{"compound": "hexagonal V4InC2Sb", "space_group": "P-6m2", "method": "DFT-PBEsol", "lowest zone-center optical phonon frequency (negative if imaginary) [cm-1]": 74.91, "300 K lattice-scattering resistivity in the basal plane [μΩ-cm]": 41.91, "ρ_c (phonon-limited, 300 K) [μΩ-cm]": 125.5, "electron-phonon coupling parameter": 0.640, "300 K electron mean free path [nm]": 2.832}